Calculated properties

## NiSnTeO<sub>6</sub>(0001) surface in P-31c, a half-occupied layer of Sn termination above 3 O, from the bulk band edges
DFT-HSE06 results
electron affinity χ: 5.65 eV

## rhombohedral AgBiSe<sub>2</sub>(10-11) surface, a half-occupied layer of Bi termination above Se, from the bulk band edges
DFT-r2SCAN results
electron affinity χ: 3.72 eV

## copper gallium aluminum oxide Cu<sub>2</sub>GaAlO<sub>4</sub> in P-3m1, (11-20) face, Cu<sub>2</sub>GaAlO<sub>4</sub> termination above Cu<sub>2</sub>GaAlO<sub>4</sub>, from the bulk band edges
DFT-r2SCAN results
electron affinity χ: 3.08 eV

## praseodymium gallium oxide PrGaO<sub>3</sub> in Pnma, (001) face, 2 O termination above O, from the bulk band edges
DFT-r2SCAN results
remark: 4f levels left out
electron affinity χ: 2.21 eV

## trirutile ZnTa<sub>2</sub>O<sub>6</sub>(110) surface, 2 O termination above O, from the bulk band edges
DFT-HSE06 results
electron affinity χ: 3.91 eV

## SrAlO(BO<sub>3</sub>) in Pccn, (110) face, O termination above O, from the bulk band edges
DFT-HSE06 results
electron affinity χ: 2.20 eV

## strontium aluminum arsenide Sr<sub>5</sub>Al<sub>2</sub>As<sub>6</sub> in Pbam, (010) face, Sr termination above Sr and As, from the bulk band edges
DFT-HSE06 results
electron affinity χ: 1.13 eV

## titanium gallium oxide Ti<sub>6</sub>Ga<sub>2</sub>O in Fm-3m, (100) face, Ti<sub>2</sub>Ga<sub>2</sub> termination above Ti<sub>4</sub>O, from the bulk band edges
DFT-r2SCAN results
electron affinity χ: 3.71 eV

## ordered Hg<sub>0.5</sub>Zn<sub>0.5</sub>S(010) surface in Pmc2<sub>1</sub>, HgS termination above Zn, from the bulk band edges
DFT-r2SCAN results
electron affinity χ: 4.95 eV

## SrAg<sub>2</sub>SiSe<sub>4</sub>(001) surface in I222, Ag termination above 2 Se, from the bulk band edges
r²SCAN+rVV10 results
electron affinity χ: 3.93 eV

## calcium oxide CaO<sub>2</sub> in Pna2<sub>1</sub>, (100) face, O termination above Ca, from the bulk band edges
DFT-r2SCAN results
electron affinity χ: 0.86 eV

## zinc aluminum selenide ZnAl<sub>2</sub>Se<sub>4</sub> in I-4, (001) face, a half-occupied layer of Al termination above 2 Se, from the bulk band edges
DFT-HSE06 results
electron affinity χ: 4.51 eV

## ZnMn2F6 in P42/mnm, (001) surface, ending in half a plane of ZnF2 over MnF2, from the bulk band edges
r²SCAN+U results
electron affinity χ: 2.53 eV

## stannite-type Cu<sub>2</sub>HgGeS<sub>4</sub>(001) surface, a half-occupied layer of Cu termination above 2 S, from the bulk band edges
DFT-r2SCAN results
electron affinity χ: 4.58 eV

## BaMoOF<sub>4</sub>(010) surface in Pbcm, 3 F termination above Ba, from the bulk band edges
r²SCAN+U results
electron affinity χ: 3.55 eV

## pyrite PtP<sub>2</sub>(100) surface, P termination above Pt, from the bulk band edges
DFT-HSE06 results
electron affinity χ: 4.30 eV